Calculated properties

amorphous form of InGaZnO4, O atom (bonded to 2 In and 1 Ga; 3.21 Å from the defect) at an O vacancy (charge 0; the missing O was bonded to 1 In, 1 Ga and 1 Zn; nearest metals Zn at 1.7 Å, Ga at 1.7 Å, In at 2.5 Å, Ga at 2.6 Å and In at 2.9 Å) | DFT-r2SCAN (remark: such values missed their lab check; a learned potential made the glass; includes a lasting rearrangement of the glass) | quadrupole coupling C_Q of ¹⁷O: 5.58 MHz | field-gradient asymmetry η: 0.38